Relaxed structures from a DFT study of interstitial C next to interstitial H in SiC (P63mc)

They can include metastable forms and reference structures, such as a clean host or a free molecule. Learned potentials proposed many of the starting structures, and made any amorphous part.

A periodic cell (C81HSi80, charge -1), relaxed in HSE06:
162
Lattice="-6.1558 10.6622 0 7.6948 -2.6655 -10.0772 -12.3116 -5.3311 0" pbc="T T T"
Si -7.67 -2.68 -10.072
Si -6.027 -0.01 -10.06
Si -8.906 -0.105 -9.957
C -6.153 -5.325 -8.186
C -3.079 -5.329 -8.194
C -7.678 -2.674 -8.177
C -4.611 -2.664 -8.19
C -1.536 -2.662 -8.19
C 1.538 -2.664 -8.19
C 4.613 -2.668 -8.194
C -6.119 -0.013 -8.166
C -3.062 -0.001 -8.188
C 0.009 0.004 -8.191
C 3.083 0.002 -8.188
C -10.787 2.664 -8.183
C -7.695 2.661 -8.189
C -4.617 2.662 -8.185
C -1.543 2.664 -8.192
C 1.544 2.664 -8.192
C -6.162 5.329 -8.188
C -3.091 5.329 -8.184
C -0.004 5.322 -8.198
C -9.17 -0.049 -8.113
Si -4.62 -6.226 -7.564
Si -6.146 -3.561 -7.551
Si -3.081 -3.56 -7.57
Si 0.001 -3.556 -7.561
Si -1.528 -0.885 -7.56
Si 1.545 -0.888 -7.557
Si 4.622 -0.891 -7.562
Si -9.235 1.766 -7.586
Si -6.154 1.771 -7.557
Si -3.076 1.775 -7.555
Si 0.001 1.783 -7.565
Si 3.085 1.776 -7.556
Si -7.701 4.44 -7.562
Si -4.624 4.44 -7.552
Si -1.543 4.441 -7.557
Si 1.55 4.438 -7.569
Si -3.081 7.109 -7.559
Si -0.002 7.105 -7.575
Si -7.647 -0.914 -7.504
Si -4.591 -0.894 -7.542
C -7.697 -6.222 -5.664
C -9.235 -3.556 -5.659
C -6.159 -3.56 -5.658
C -3.101 -3.567 -5.692
C -10.771 -0.883 -5.672
C -4.605 -0.893 -5.65
C -1.538 -0.887 -5.672
C 1.537 -0.888 -5.663
C -12.314 1.772 -5.674
C -9.231 1.775 -5.675
C -6.154 1.774 -5.659
C -3.079 1.777 -5.66
C -0.002 1.789 -5.677
C -10.777 4.437 -5.667
C -7.698 4.442 -5.663
C -4.622 4.443 -5.657
C -1.545 4.446 -5.663
C -6.164 7.107 -5.669
C -3.087 7.113 -5.659
C -7.672 -0.901 -5.626
Si -1.572 -2.68 -5.085
Si 0 0.015 -5.051
Si -10.772 2.658 -5.051
Si -6.158 -5.338 -5.038
Si -7.694 -2.676 -5.023
Si -4.623 -2.673 -5.038
Si -9.227 0.001 -5.045
Si -6.142 -0.002 -5.023
Si -3.07 0 -5.029
Si 3.075 -0.005 -5.029
Si -7.697 2.663 -5.044
Si -4.617 2.666 -5.035
Si -1.541 2.671 -5.038
Si 1.537 2.674 -5.046
Si -9.243 5.326 -5.046
Si -6.161 5.334 -5.035
Si -3.082 5.337 -5.035
Si 0.001 5.333 -5.045
Si -4.63 7.999 -5.022
Si -1.537 7.992 -5.044
C -10.777 -2.651 -3.165
C -4.644 -2.671 -3.155
C -12.309 0.004 -3.156
C -9.229 0.004 -3.154
C -0.006 0.029 -3.183
C -13.843 2.66 -3.161
C -10.769 2.66 -3.16
C -7.692 2.668 -3.154
C -1.544 2.678 -3.153
C -9.248 5.323 -3.156
C -7.78 7.964 -3.239
C -9.239 -5.339 -3.137
C -7.706 -2.672 -3.141
C -6.152 0.003 -3.139
C -3.077 0.003 -3.141
C -4.616 2.671 -3.146
C -12.319 5.325 -3.148
C -6.161 5.337 -3.142
C -3.083 5.344 -3.146
C -4.662 8.009 -3.126
Si -6.308 8.9 -2.606
Si -10.778 -4.422 -2.516
Si -7.702 -4.449 -2.505
Si -12.314 -1.77 -2.522
Si -9.24 -1.771 -2.519
Si -6.172 -1.779 -2.514
Si -3.11 -1.783 -2.523
Si -13.845 0.891 -2.519
Si -10.769 0.889 -2.523
Si -7.692 0.894 -2.519
Si -4.613 0.894 -2.509
Si -1.538 0.901 -2.5
Si -15.376 3.536 -2.497
Si -12.302 3.548 -2.52
Si -9.233 3.55 -2.524
Si -6.155 3.561 -2.517
Si -3.077 3.566 -2.517
Si -10.784 6.217 -2.519
Si -7.714 6.221 -2.53
Si -4.624 6.238 -2.504
H -4.751 9.561 -1.345
C -6.711 9.04 -0.851
C -10.753 -4.334 -0.639
C -12.311 -1.754 -0.627
C -6.196 -1.77 -0.622
C -9.227 -1.743 -0.626
C -13.825 0.886 -0.621
C -10.759 0.893 -0.626
C -7.685 0.906 -0.625
C -4.619 0.9 -0.62
C -1.559 0.969 -0.615
C -15.162 3.539 -0.607
C -9.21 3.548 -0.629
C -12.228 3.554 -0.625
C -6.144 3.57 -0.624
C -3.077 3.57 -0.623
C -13.847 6.225 -0.616
C -10.781 6.219 -0.623
C -7.718 6.201 -0.63
C -4.583 6.198 -0.609
C -9.355 8.881 -0.63
C -5.292 9.152 -0.496
Si -12.313 -5.292 0.001
Si -7.714 -2.662 -0.002
Si -13.855 -2.632 0
Si -10.764 -2.62 -0.01
Si -12.297 0.003 -0.003
Si -9.219 0.016 -0.003
Si -6.155 0.007 -0.003
Si -3.068 0.005 -0.013
Si -10.728 2.663 -0.001
Si -7.674 2.678 -0.004
Si -4.611 2.676 -0.002
Si -15.402 5.33 -0.002
Si -12.31 5.329 0
Si -9.243 5.319 -0.006
Si -6.153 5.352 -0.001
Si -10.834 7.997 0.001
Si -7.84 7.978 -0.013

A periodic cell (C81HSi80, charge +1), relaxed in HSE06:
162
Lattice="-6.1558 10.6622 0 7.6948 -2.6655 -10.0772 -12.3116 -5.3311 0" pbc="T T T"
Si -6.153 -5.314 -10.072
Si -3.046 -5.256 -10.073
Si -7.678 -2.669 -10.072
Si 4.621 -2.669 -10.076
Si -6.072 -0.008 -10.064
Si -7.651 2.691 -10.062
Si -4.608 2.665 -10.076
Si 1.541 2.675 -10.075
Si -0.191 5.222 -10.051
Si -4.532 -7.751 -9.936
Si -8.975 -0.048 -9.932
C -6.155 -5.327 -8.185
C -3.076 -5.322 -8.189
C -7.692 -2.663 -8.183
C -4.622 -2.66 -8.197
C -1.538 -2.659 -8.196
C 1.543 -2.663 -8.196
C 4.619 -2.666 -8.192
C -6.138 -0.003 -8.175
C -3.072 0.002 -8.193
C 0.007 0.006 -8.195
C 3.081 0.003 -8.19
C -7.687 2.67 -8.18
C -4.614 2.665 -8.187
C -1.541 2.665 -8.193
C 1.54 2.67 -8.191
C -6.155 5.332 -8.194
C -3.081 5.33 -8.193
C 0.001 5.332 -8.195
C -9.198 -0.01 -8.114
C -10.766 2.698 -8.118
Si -6.156 -3.552 -7.555
Si 0.002 -3.553 -7.574
Si -3.088 -3.549 -7.581
Si -4.603 -0.89 -7.55
Si -1.535 -0.881 -7.572
Si 1.542 -0.886 -7.565
Si 4.615 -0.886 -7.556
Si -3.078 1.775 -7.556
Si -0.001 1.78 -7.563
Si 3.079 1.777 -7.555
Si -4.62 4.442 -7.557
Si 1.543 4.436 -7.552
Si -7.692 4.453 -7.554
Si -3.08 7.107 -7.564
Si -0.007 7.115 -7.554
Si -4.617 -6.183 -7.517
Si -7.658 -0.904 -7.509
Si -9.215 1.789 -7.527
Si -6.146 1.776 -7.548
Si -1.551 4.436 -7.547
C -7.701 -6.222 -5.662
C -9.24 -3.555 -5.661
C -6.169 -3.558 -5.664
C -3.119 -3.573 -5.711
C -10.774 -0.885 -5.664
C -4.614 -0.892 -5.658
C -1.545 -0.89 -5.684
C 1.536 -0.889 -5.67
C -12.314 1.772 -5.666
C -6.155 1.776 -5.657
C -3.079 1.776 -5.661
C -0.004 1.782 -5.67
C -7.7 4.445 -5.661
C -4.62 4.442 -5.662
C -1.543 4.44 -5.658
C -6.164 7.104 -5.685
C -3.078 7.104 -5.671
C -7.685 -0.894 -5.635
C -9.23 1.78 -5.648
C -10.783 4.446 -5.644
Si -4.633 -2.673 -5.051
Si -1.59 -2.693 -5.136
Si -0.007 0.005 -5.068
Si -4.619 7.989 -5.069
Si -6.167 -5.33 -5.032
Si -7.701 -2.672 -5.029
Si -9.231 0.001 -5.033
Si -6.148 0.001 -5.027
Si -3.077 -0.002 -5.042
Si 3.071 -0.003 -5.038
Si -10.777 2.663 -5.036
Si -7.691 2.669 -5.032
Si -4.617 2.665 -5.037
Si -1.543 2.662 -5.037
Si 1.535 2.668 -5.043
Si -9.245 5.329 -5.045
Si -6.159 5.333 -5.045
Si -3.084 5.33 -5.038
Si -0.003 5.33 -5.037
Si -1.541 7.993 -5.044
C -7.806 7.934 -3.296
C -10.781 -2.663 -3.157
C -4.648 -2.677 -3.163
C -12.315 -0.002 -3.151
C -0.018 -0.012 -3.171
C -13.854 2.659 -3.158
C -10.78 2.658 -3.153
C -9.257 5.314 -3.16
C -4.638 7.989 -3.17
C -9.244 -5.336 -3.139
C -7.708 -2.671 -3.145
C -9.235 0.002 -3.149
C -6.155 0.001 -3.143
C -3.08 -0.004 -3.147
C -7.694 2.668 -3.148
C -4.617 2.666 -3.148
C -1.541 2.661 -3.145
C -12.326 5.325 -3.147
C -6.161 5.333 -3.148
C -3.084 5.333 -3.145
Si -6.287 8.812 -2.789
Si -3.116 -1.793 -2.558
Si -7.726 6.197 -2.557
Si -10.778 -4.431 -2.524
Si -7.7 -4.444 -2.513
Si -12.315 -1.775 -2.52
Si -9.238 -1.772 -2.521
Si -6.171 -1.779 -2.523
Si -13.851 0.887 -2.521
Si -10.775 0.886 -2.52
Si -7.693 0.892 -2.52
Si -4.617 0.89 -2.517
Si -1.539 0.882 -2.519
Si -15.382 3.544 -2.522
Si -12.312 3.549 -2.521
Si -9.241 3.543 -2.525
Si -6.155 3.555 -2.519
Si -3.08 3.554 -2.52
Si -10.788 6.212 -2.525
Si -4.623 6.225 -2.519
H -4.866 9.626 -1.379
C -6.576 8.648 -0.971
C -10.705 -4.331 -0.616
C -12.308 -1.767 -0.624
C -6.17 -1.768 -0.629
C -9.213 -1.739 -0.628
C -13.84 0.891 -0.625
C -10.768 0.888 -0.627
C -7.679 0.905 -0.627
C -4.603 0.894 -0.624
C -1.51 0.882 -0.609
C -9.227 3.538 -0.631
C -15.256 3.557 -0.612
C -12.269 3.557 -0.626
C -6.141 3.569 -0.626
C -3.073 3.558 -0.624
C -13.83 6.233 -0.621
C -10.775 6.218 -0.629
C -7.726 6.169 -0.647
C -4.607 6.251 -0.609
C -9.297 8.884 -0.648
C -5.475 9.275 -0.545
Si -7.695 -2.653 -0.002
Si -12.307 0.005 -0.004
Si -9.218 0.024 -0.006
Si -6.149 0.008 -0.006
Si -10.753 2.658 -0.003
Si -7.68 2.675 -0.006
Si -4.611 2.67 0
Si -9.258 5.297 -0.006
Si -10.816 7.992 -0.005

A periodic cell (C81HSi80, charge -1), relaxed in HSE06:
162
Lattice="-6.1558 10.6622 0 7.6948 -2.6655 -10.0772 -12.3116 -5.3311 0" pbc="T T T"
Si -6.064 -0.005 -10.067
Si -7.657 2.69 -10.074
Si -4.5 -7.799 -9.977
Si -9 0.003 -9.973
C -6.154 -5.326 -8.185
C -3.075 -5.316 -8.189
C -7.69 -2.663 -8.183
C -4.622 -2.661 -8.198
C -1.536 -2.656 -8.195
C 1.544 -2.662 -8.198
C 4.62 -2.67 -8.198
C -6.133 -0.006 -8.172
C -3.072 -0.003 -8.189
C 0.009 0.008 -8.197
C 3.084 0.004 -8.193
C -7.688 2.671 -8.182
C -4.619 2.662 -8.183
C -1.553 2.657 -8.187
C 1.539 2.673 -8.197
C -6.16 5.333 -8.191
C -3.094 5.323 -8.187
C -0.004 5.328 -8.217
C -9.188 -0.012 -8.12
C -10.763 2.708 -8.123
Si -6.158 -3.553 -7.556
Si 0.004 -3.552 -7.57
Si -3.088 -3.55 -7.579
Si -1.531 -0.879 -7.566
Si 1.545 -0.884 -7.566
Si 4.618 -0.891 -7.563
Si -0.001 1.785 -7.567
Si 3.077 1.782 -7.562
Si -4.625 4.44 -7.551
Si -1.546 4.439 -7.561
Si 1.543 4.447 -7.574
Si -7.697 4.452 -7.554
Si -3.076 7.103 -7.568
Si 0.003 7.109 -7.576
Si -4.616 -6.19 -7.525
Si -7.665 -0.9 -7.518
Si -4.603 -0.892 -7.546
Si -9.222 1.786 -7.542
Si -6.151 1.774 -7.55
Si -3.081 1.772 -7.549
C -7.698 -6.222 -5.666
C -9.238 -3.553 -5.665
C -6.168 -3.557 -5.663
C -3.119 -3.571 -5.713
C -10.773 -0.882 -5.673
C -4.611 -0.893 -5.653
C -1.538 -0.888 -5.681
C 1.541 -0.886 -5.678
C -12.311 1.771 -5.676
C -9.227 1.783 -5.652
C -6.155 1.776 -5.655
C -3.081 1.772 -5.655
C -0.002 1.784 -5.676
C -7.699 4.448 -5.658
C -4.624 4.442 -5.656
C -1.545 4.439 -5.662
C -6.16 7.109 -5.684
C -3.076 7.104 -5.677
C -7.68 -0.894 -5.636
C -10.78 4.45 -5.645
Si -1.589 -2.691 -5.121
Si 0.005 0.007 -5.053
Si -4.612 7.998 -5.054
Si -6.165 -5.331 -5.032
Si -7.7 -2.671 -5.029
Si -4.628 -2.674 -5.039
Si -9.23 0.003 -5.04
Si -6.146 -0.001 -5.024
Si -3.07 -0.007 -5.029
Si 3.073 -0.002 -5.036
Si -10.776 2.664 -5.043
Si -7.692 2.671 -5.032
Si -4.617 2.665 -5.031
Si -1.54 2.661 -5.033
Si 1.535 2.672 -5.046
Si -9.244 5.333 -5.035
Si -6.16 5.341 -5.033
Si -3.083 5.333 -5.034
Si -0.002 5.33 -5.044
Si -1.538 7.991 -5.047
C -7.822 7.925 -3.306
C -10.775 -2.656 -3.16
C -4.647 -2.676 -3.155
C -12.315 -0.003 -3.155
C -9.231 0.006 -3.152
C 0.008 -0.008 -3.182
C -13.846 2.66 -3.161
C -10.777 2.656 -3.157
C -9.254 5.314 -3.153
C -4.622 8.009 -3.181
C -9.233 -5.33 -3.143
C -7.708 -2.668 -3.145
C -6.151 0.002 -3.14
C -3.073 -0.009 -3.14
C -7.69 2.672 -3.147
C -4.615 2.667 -3.145
C -1.539 2.652 -3.141
C -12.324 5.325 -3.147
C -6.16 5.342 -3.142
C -3.089 5.339 -3.142
Si -6.311 8.798 -2.699
Si -10.774 -4.433 -2.518
Si -7.699 -4.443 -2.511
Si -12.314 -1.779 -2.523
Si -9.239 -1.768 -2.52
Si -6.17 -1.781 -2.518
Si -3.093 -1.798 -2.528
Si -13.853 0.89 -2.523
Si -10.775 0.885 -2.523
Si -7.689 0.896 -2.519
Si -4.606 0.888 -2.513
Si -1.515 0.851 -2.505
Si -15.382 3.549 -2.516
Si -12.309 3.547 -2.52
Si -9.241 3.545 -2.522
Si -6.151 3.567 -2.516
Si -3.074 3.557 -2.519
Si -10.786 6.212 -2.519
Si -7.718 6.22 -2.527
Si -4.637 6.261 -2.506
H -4.877 9.62 -1.347
C -6.646 8.609 -1.02
C -10.678 -4.294 -0.62
C -12.308 -1.767 -0.626
C -6.196 -1.768 -0.626
C -9.213 -1.721 -0.628
C -13.837 0.891 -0.626
C -10.771 0.881 -0.628
C -7.675 0.911 -0.627
C -4.598 0.892 -0.623
C -1.499 0.878 -0.605
C -9.236 3.514 -0.629
C -15.211 3.564 -0.615
C -12.254 3.55 -0.625
C -6.138 3.575 -0.624
C -3.069 3.56 -0.623
C -7.784 6.122 -0.63
C -13.829 6.237 -0.62
C -10.794 6.205 -0.624
C -4.604 6.262 -0.605
C -9.367 8.855 -0.631
C -5.482 9.272 -0.503
Si -13.844 -2.662 0
Si -7.708 -2.651 -0.003
Si -10.735 -2.585 0
Si -15.382 0.007 0.001
Si -12.311 0.001 -0.007
Si -9.213 0.031 -0.006
Si -6.145 0.006 -0.008
Si -3.059 -0.033 -0.012
Si -10.752 2.647 -0.002
Si -7.676 2.681 -0.008
Si -4.608 2.671 -0.005
Si -12.31 5.324 0.001
Si -9.28 5.274 -0.001
Si -6.172 5.367 -0.012
Si -7.875 7.894 -0.042
Si -10.847 7.982 0
